First-principles data

Crystal, Space group, Method, Elastic constant C44 [GPa], Poisson's ratio (Hill average), Longitudinal speed of sound in a polycrystal [km/s], Transverse speed of sound in a polycrystal [km/s], Elastic Debye temperature [K]
rhombohedral Cs₂MgC₂O₆, "R3̄m, #166", MACE-MPA-0 (machine-learned potential), 12.91, 0.227, 3.312, 1.968, 254.2